First-principles data

Crystal; Symmetry; Method; WF [eV]
BaYPt2(001) surface; Pmmn, No. 59; DFT (r2SCAN); 1.7